Sn(NMe2)4 adsorbed on hydroxylated rutile SnO2(110), with 4.7 terminal OH and 4.7 bridging OH per nm², 0.78 intact molecules per nm² by r2SCAN+rVV10 (remark: at best metastable, as a reacted form is lower in r2SCAN+rVV10) → shortest hydrogen bond (O-H···N, from the surface's H to the acceptor) 1.78 Å, largest change in Sn-N bond length on adsorption 0.035 Å, largest change in C-N bond length on adsorption 0.018 Å